First-principles data

| formula | symmetry | theory | result |
|---|---|---|---|
| Pt7GaGe2 | I4/mmm | r2SCAN meta-GGA | electron occupation of the 4s subshell per germanium atom 1.4; Ge 4s-band center vs. EF (occupied states) -10.28 eV; electron occupation of the 4p subshell per germanium atom 2.8; Ge 4p-band center vs. EF (occupied states) -5.15 eV |
| C5H5NIBr | P-1 | r2SCAN+rVV10 shifted to the HSE06 gap | lowest photon energy with direct absorption coefficient α_dir ≥ 1 μm⁻¹ 2.98 eV; calculated E_onset − Eg 0.11 eV; lowest photon energy with direct absorption coefficient α_dir ≥ 10 μm⁻¹ 3.28 eV; 589 nm absorption coefficient due to k-conserving transitions 0.00 per μm; maximum theoretical PV efficiency for a 0.5-micrometer-thick absorber (direct absorption only) 4.8 % |
| Br6 Ca1 Cs1 Np1 | P-31c | HSE06 hybrid DFT | calculated Eg 3.8 eV |
| K3YAc2Te6 | C2/m | r2SCAN+rVV10 | energy above the hull (EAH) 11 meV/atom; cohesion energy 4.20 eV atom⁻¹; ρ_calc 5.08 g/cm3; energy of formation including the spin-orbit interaction -1.710 eV atom⁻¹ |
| Au4 Fr1 Rb3 | R-3m | r2SCAN shifted to the HSE06 gap+SOC | calculated E_onset − Eg 1.04 eV; lowest photon energy with direct absorption coefficient α_dir ≥ 10 μm⁻¹ 2.06 eV; 589 nm absorption coefficient due to k-conserving transitions 12 per μm; maximum theoretical PV efficiency for a 0.5-micrometer-thick absorber (direct absorption only) 5.7 % |
| beta-copper tetraborate | - | r2SCAN meta-GGA | electron m* (∥ a) 8.8 m_e; electron effective mass along c 9.9 m_e; me*[010] 24 m_e |
| C5H6Br2N2O2 | Pnma | r2SCAN+rVV10 | density-of-states mass of conduction electrons 8.4 m_e; NC (300 K) 6.1e+20 cm⁻³; energy separation between the two lowest conduction bands 0.00 eV; mh 2.4 m_e; hole DOS mass mdh 2.6 m_e; effective density of states at the valence band edge at 300 K 1e+20 cm⁻³ |
| β-Zr | Im-3m | r2SCAN meta-GGA | ε2^inter(0.5 eV) 104; ε2^inter(0.75 eV) 70; ε2^inter(1 eV) 19; ε2^inter(1.25 eV) 8.6; ε2^inter(1.5 eV) 7.1; ε2^inter(2 eV) 8.2 |